{"formula": "Sn3Ge7Si2", "sg": "Cm", "case": "As substituting for Ge (site 3 of 7), 1 in 21", "xc": "optB88-vdW", "density of states within about 0.4 eV of the Fermi level [states/eV per atom]": 0.156}
{"formula": "Y4GaAsS2", "sg": "P2/m", "case": "oxygen at the sulfur position (site 2 of 2), site fraction 1/8", "xc": "HSE06", "density of states within about 0.4 eV of the Fermi level [states/eV per atom]": 0.236}